Calculated properties

r2SCAN run on HfTiAl in P63/mmc, (11-24) surface finished: E_surf = 2.10 J m⁻²
r2SCAN run on Ca₂TaMoO₆ in #11 finished: ρ_calc = 6.19 g/cm^3, formation energy with respect to competing phases = 47 meV atom⁻¹, cohesive energy per atom = 6.43 eV per atom
an optimally tuned hybrid (PBE-based) run on SrSbF₅ in #57 finished: optimally tuned short-range exact-exchange fraction = 47.5 %, WF spread Ω for the orbital used to tune the hybrid = 4.26 Å²
Boltzmann equation in r²SCAN+rVV10 run on ordered Mg₀.₅Zn₀.₅S in #115 finished: ratio of coherence conductivity κc to total lattice thermal conductivity κL at 300 K (BTE with the r2SCAN functional) = 0.54 %, κL anisotropy (max/min) at 300 K from the r²SCAN phonon BTE = 1.24, smallest principal value of the lattice thermal conductivity tensor at 300 K from the Boltzmann transport equation with r²SCAN = 15.45 W/m·K, average frequency-normalised phonon linewidth at 300 K (Boltzmann transport, r2SCAN) = 1.01 %, isotropically averaged lattice contribution to the thermal conductivity at 300 K (vdW-corrected r2SCAN) = 17.94 W/m·K